Computed values

Formula  Case  Functional  Remark  Initial-state Si 2p BE shift vs. the perfect crystal (avg. of 3 atoms, 2.5 Å from defect center) [eV]  Initial-state Si 2p BE shift vs. the perfect crystal (avg. of 3 atoms, 3.1 Å from defect center) [eV]  Initial-state Si 2p BE shift vs. the perfect crystal (avg. of 6 atoms, 3.8 Å from defect center) [eV]  Initial-state Si 2p BE shift vs. the perfect crystal (avg. of 2 atoms, 4.0 Å from defect center) [eV]  Initial-state Si 2p BE shift vs. the perfect crystal (avg. of 3 atoms, 4.6 Å from defect center) [eV]
Si  substitutional nitrogen dopant complexed with a lattice vacancy (NSi–VSi), defect charge of +1  r²SCAN  such values missed their lab check; one k-point can split like atoms by about 0.3 eV; the frozen core may make Si's shifts 10 to 20% too large  1.03  0.75  0.30  0.35  0.03